ScBiO4 (C2/c), on the lattice of YBiO4
functional: DFT-r2SCAN
lowest optical phonon frequency at Γ (imaginary shown as negative): 92.74 cm⁻¹

Ti-Mo-Cu-Ni compound Ti₃MoCuNi (I4/mmm, #139)
functional: r2SCAN+rVV10
V/N: 14.3 A^3/atom

ordered AlAs₀.₅Sb₀.₅ (P4̄m2, #115), -1.5% uniaxial strain along [110], other dimensions held
functional: DFT-HSE06
calculated direct gap Eg,dir: 1.321 eV
strain energy per atom: 1.890 meV/atom
stress along the uniaxial loading direction (positive for tension): -1.518 GPa

wurtzite beryllium sulfide, +0.75% biaxial strain in the (11-20) plane
functional: SevenNet-l3i5+D3(BJ) (machine-learned potential)
V/N: 14.2 A^3/atom

Ru2PdSi2 (P4/mbm)
functional: DFT-HSE06
V/N: 13.1 A^3/atom

Mg-Ti-Ir-Ga compound MgTiIrGa (F4̄3m, #216)
functional: LC-ωPBE
calculated bandgap energy: 5.87 eV

Mo-Mn-Al compound MoMn₂Al (Fm3̄m, #225), -4.5% biaxial strain in the (001) plane
functional: rVV10
density of states within about 0.2 eV of the Fermi energy: 0.829 states/eV per atom
mean Fermi speed: 2.291 10⁵ m/s
spin polarization near the Fermi level: -65.44 %
largest atomic spin magnetic moment: 0.621 μB
strain energy per atom: 59.66 meV/atom
mean biaxial stress (tension positive): -16.22 GPa

Y₃InSc₄Te₄ (yttrium indium scandium telluride) (I4mm, #107)
functional: DFT-r2SCAN
density of states within about 0.4 eV of the Fermi energy: 0.849 states/eV per atom
highest zone-center phonon frequency of the computed cell: 266.3 cm⁻¹